Calculated properties

cubic SrTiO3 (Pm-3m), +2.4% uniaxial strain along [111] / rigid-ion Morse (force field) / energy relative to the unstrained cell 6.374 meV/atom / uniaxial stress, positive in tension 7.010 GPa
wurtzite GaN, ε_biax = -1.5% in the (11-20) plane / GGA-PBEsol / energy relative to the unstrained cell 6.970 meV/atom
LiCuVO₄ (Imma), -4.5% equibiaxial strain in (010), other strain components zero / MACE-MPA-0 (machine-learned potential) / energy relative to the unstrained cell 28.14 meV/atom / mean in-plane stress, positive in tension -10.49 GPa
SnSi₂O₆ (C2), -0.5% uniaxial deformation along [100] / MACE-MPA-0+D3(BJ) (machine-learned potential) / energy relative to the unstrained cell 0.055 meV/atom / uniaxial stress, positive in tension -0.257 GPa
Se (P3₁21), ε_biax = -1% in the (0001) plane / vdW-DF2 / energy relative to the unstrained cell 0.507 meV/atom / mean in-plane stress, positive in tension -0.267 GPa
Sn4Ge3Si3 (Imm2), +1.5% uniaxial strain along [001], other dimensions held / GFN1-xTB (tight binding) / energy relative to the unstrained cell 1.611 meV/atom / uniaxial stress, positive in tension 1.296 GPa
Ag₂S (Cmcm), ε_biax = -1% in the (001) plane / MACE-MPA-0 (machine-learned potential) (remark: doubtful: it relaxed to a cell whose proportions differ from the given one's by over 8%) / energy relative to the unstrained cell 1.188 meV/atom / mean in-plane stress, positive in tension -0.845 GPa
SrY2CoO5 (Immm), +2.4% biaxial strain in the (001) plane, other dimensions held / PET-OMat-S (machine-learned potential) / energy relative to the unstrained cell 12.58 meV/atom / mean in-plane stress, positive in tension 6.010 GPa